Within DFT (PBEsol), a two-dimensional crystal of ReMoW₂Se₈ is found to have a mean NN distance of 2.513 Å, a thickness excluding van der Waals radii of 3.355 Å, an a of 3.286 Å, a b of 11.26 Å and a mean interatomic distance between selenium and its 3 nearest neighbouring atoms of 2.518 Å. The (0001) surface plane of alpha-quartz silica (P3₂21) (5.5 Å slab) was studied in DFT (PBEsol), where its mean NN distance equals 1.576 Å, its slab thickness d between the centres of the outermost atoms equals 4.477 Å and its minimum distance between any two atoms equals 1.521 Å. Within r2SCAN+D3(BJ), a two-dimensional crystal of 3R-MoSSe (R3m) (2-layer slab) is found to have a mean NN distance of 2.446 Å, a thickness excluding van der Waals radii of 9.573 Å and an average interlayer distance d of 6.362 Å. The (001) surface plane of orthorhombic SnTi₃ (7.0 Å slab) was studied in DFT (PBEsol), where its mean NN distance equals 2.782 Å, its slab thickness d between the centres of the outermost atoms equals 5.186 Å and its minimum distance between any two atoms equals 2.718 Å. Within r2SCAN+D3(BJ), a sheet of CdI2-type MgI2 (P-3m1) (2 layers) is found to have a mean NN distance of 2.920 Å, a thickness excluding van der Waals radii of 10.24 Å and an average interlayer distance d of 6.903 Å. The (11-20) surface plane of wurtzite zinc sulfide (P6₃mc) (7.7 Å slab) was studied in DFT (PBE), where its mean NN distance equals 2.292 Å, its slab thickness d between the centres of the outermost atoms equals 6.032 Å and its minimum distance between any two atoms equals 2.264 Å. Within DFT (PBE), the (10-10) surface plane of L11 PtCo (6.2 Å slab) is found to have a mean NN distance of 2.506 Å, a slab thickness d between the centres of the outermost atoms of 5.092 Å and a minimum distance between any two atoms of 2.415 Å. Within DFT (PBEsol), a sheet of TaWMo2Se8 is found to have a mean NN distance of 2.530 Å, a thickness excluding van der Waals radii of 3.364 Å, an a of 6.609 Å, a b of 11.45 Å, a mean interatomic distance between tantalum and its 6 nearest neighbouring atoms of 2.555 Å and a mean interatomic distance between tungsten and its 6 nearest neighbouring atoms of 2.529 Å. The (110) surface plane of NbVO₄ (I4₁md) (9.4 Å slab) was studied in DFT (PBEsol), where its mean NN distance equals 1.896 Å, its slab thickness d between the centres of the outermost atoms equals 9.080 Å and its minimum distance between any two atoms equals 1.821 Å. A thin film exposing the (10-10) face of aluminum nitride (≈14 Å thick, Al → In substitution at the outermost Al sites) was studied in DFT (PBE), where its mean NN distance equals 1.906 Å, its thickness excluding van der Waals radii equals 12.11 Å and its substituent–host nearest-neighbor distance in the film equals 2.089 Å. A two-dimensional crystal of ordered W₀.₅Mo₀.₅SSe (Cm) (1 ML) was studied in PBE+D3(BJ), where its mean NN distance equals 2.445 Å, its thickness excluding van der Waals radii equals 3.458 Å, its a equals 3.219 Å and its b equals 5.562 Å. The (100) surface plane of perovskite lutetium chromite (11.0 Å slab) was studied in DFT (PBEsol) (remark: not the ground state), where its mean NN distance equals 1.972 Å, its slab thickness d between the centres of the outermost atoms equals 9.989 Å and its minimum distance between any two atoms equals 1.866 Å.